First-principles data

Within DFT (r2SCAN), a (10$\bar{1}$2)-oriented surface of Zn$_2$InGaO$_5$ [No. 194] is found to have a surface energy of 1.3 J/m². Within DFT (r2SCAN), the (11-23) surface of Ti3O [P-31c] is found to have a surface energy of 2.1 J/m². A (100)-oriented surface of BiAsS$_3$ [No. 62] was studied in DFT (r2SCAN), where its surface energy equals 0.2 J/m². Within DFT (r2SCAN), a (100)-oriented surface of PrNiGe$_3$ [No. 65] (non-spin-polarized) is found to have a surface energy of 1.2 J/m². Within DFT (r2SCAN), the (121) surface of Pt3Cd2 [P4/m] is found to have a surface energy of 1.2 J/m². Within DFT-PBEsol, a (321)-oriented surface of Ti$_2$Si [No. 140] is found to have a surface energy of 2.6 J/m². A (110)-oriented surface of Be$_2$Sn$_2$AsP$_3$ [No. 5] was studied in r2SCAN+rVV10, where its surface energy equals 1.2 J/m². A (001)-oriented surface of Ga$_2$AlAsTe$_3$ [No. 8] was studied in r2SCAN+rVV10, where its surface energy equals 0.5 J/m². Within r2SCAN+rVV10, the (10-3) surface of SbTeSe3 [P21/m] (remark: perhaps lowered by a distortion) is found to have a surface energy of 0.2 J/m². A (40$\bar{1}$)-oriented surface of Y$_{12}$Bi$_3$PaO$_{28}$ [No. 12] was studied in DFT (r2SCAN), where its surface energy equals 1.0 J/m². Within DFT (r2SCAN), the (101) surface of ZrNi2Al5 [I4/mmm] (no spin) is found to have a surface energy of 1.8 J/m². A (010)-oriented surface of Ni$_3$O$_4$ [No. 65] was studied in DFT (r2SCAN) (remark: may be polar), where its surface energy equals 1.3 J/m². Within DFT (r2SCAN), the (001) surface of Mg7Au2In [I4/mmm] is found to have a surface energy of 0.8 J/m². The (0001) surface of NaCeSe2 [R-3m] was studied in DFT (r2SCAN), where its surface energy equals 0.4 J/m². A (111)-oriented surface of Heusler Ni$_2$MnSn was studied in DFT (r2SCAN), where its surface energy equals 1.6 J/m². The (211) surface of Nb2Si [I4/mcm] was studied in DFT (r2SCAN), where its surface energy equals 2.5 J/m². A (510)-oriented surface of Sr$_3$Au$_4$Al$_4$ [No. 71] was studied in DFT (r2SCAN), where its surface energy equals 0.8 J/m². Within DFT (r2SCAN), a (010)-oriented surface of Ba$_8$Sr$_7$Bi$_8$CdIn$_8$O$_{48}$ [No. 1] (remark: may be polar) is found to have a surface energy of 1.1 J/m². Within DFT (r2SCAN), a (20$\bar{2}$5)-oriented surface of Fe$_7$RhSe$_{16}$ [No. 148] (non-spin-polarized) is found to have a surface energy of 1.1 J/m². Within DFT (r2SCAN), the (101) surface of Mg3Ag7In2 [I4/mmm] is found to have a surface energy of 0.9 J/m². A (11$\bar{2}$2)-oriented surface of alpha-MoB$_2$ was studied in DFT (r2SCAN), where its surface energy equals 1.1 J/m². Within DFT (r2SCAN), a (102)-oriented surface of ZrCuSiAs-type LaZnAsO is found to have a surface energy of 0.7 J/m². The (221) surface of Nb3Te [Pm-3n] was studied in DFT (r2SCAN), where its surface energy equals 1.8 J/m². Within DFT (r2SCAN), a (10$\bar{1}$2)-oriented surface of Ba$_3$CdNb$_2$O$_9$ [No. 164] is found to have a surface energy of 1.0 J/m².